Simulation summary

Ge2Si [I-4m2, No. 119] (+2% biaxial strain in (110), no Poisson relaxation) was studied in rev-vdW-DF2 (remark: without LO-TO splitting), where its highest phonon wavenumber at q = 0 (without LO–TO splitting) equals 374 cm^-1.
FePtNi6 [Pmm2, No. 25] was studied in EAM (force field) (remark: without LO-TO splitting), where its highest phonon wavenumber at q = 0 (without LO–TO splitting) equals 307 cm^-1.